DFT results

Task: estimate the HSE06 on r²SCAN geometries result for an O atom (bonded to 3 In and 1 Zn; 3.67 Å from the defect) at interstitial H (charge +1; as a hydroxyl; nearest metals In at 2.7 Å, In at 2.8 Å, In at 2.9 Å, In at 3.0 Å and In at 3.1 Å) in amorphous phase of In-Ga-Zn-O with 4:1:1 cation stoichiometry (remark: such values missed their lab check; a learned potential made the glass; includes a lasting rearrangement of the glass).
Answer: ¹⁷O QCC (C_Q) -1.94 MHz